Simulation summary

[HSE06 hybrid DFT] MgZnO2 (Cm), Cm order with 44% unlike pairs (remark: doubtful: it includes the strain energy of another functional's geometry): energy relative to the Cm ordering with 56% unlike pairs = 1.049 meV atom⁻¹